DFT results

Crystal; Space group; System; observed; Theory; Result
rhombohedral ordered AlP0.25As0.75; R3m, no. 160; at 4 GPa; -; LMBJ; calculated minimum direct band gap 2.861 eV
monoclinic Zr3S5Se; Cm, no. 8; -; -; HSE06+D3(BJ); calculated minimum direct band gap 1.343 eV
rhombohedral AlZnSbTe; R3m, no. 160; uniaxial ε_[1-100] = +2%, ε_⊥ = 0; -; DFT-LDA; calculated minimum direct band gap 0.827 eV
Sc2SiGeO7; Cm; -0.75% biaxial strain in the (001) plane; -; AK13; calculated minimum direct band gap 5.178 eV
tetragonal Cu2LuLaO2S2; P4mm, no. 99; -; -; DFT (PBEsol); calculated minimum direct band gap 1.337 eV
rhombohedral BiCsS2; R-3m, no. 166; -; BiCsS2 (β, CsSbS2 type, P21/c): band gap = 1.43 eV; DFT-LDA; calculated minimum direct band gap 1.489 eV
rhombohedral Hg4PbSeTe4; R3m, no. 160; -; -; M06-SX; calculated minimum direct band gap 0.484 eV
monoclinic PbCaK2O4; P2/m, no. 10; -; -; HSE06 hybrid DFT; calculated minimum direct band gap 2.877 eV
rhombohedral Pb3Mg2S3Se2; R-3m, no. 166; -; -; HISS; "calculated minimum direct band gap 1.623 eV; m_h* (harmonic average over directions) 0.257 m_e"
monoclinic ordered AgAlTe0.5Se1.5; C2, no. 5; -; -; HSE12s; calculated minimum direct band gap 2.285 eV
tetragonal SnY2MgN4; I-42m, no. 121; -; -; HSE06 hybrid DFT; "calculated minimum direct band gap 2.904 eV; m_h* (harmonic average over directions) 1.806 m_e; Voigt–Reuss–Hill shear modulus 38.37 GPa; Young's modulus E in the Hill approximation 104.0 GPa; elastic tensor component C11 152.6 GPa; elastic tensor component C12 102.0 GPa"
trigonal ZnCdMg4O6; P-3m1, no. 164; uniaxial ε_[0001] = -2.4%, ε_⊥ = 0; -; mBJ; calculated minimum direct band gap 3.898 eV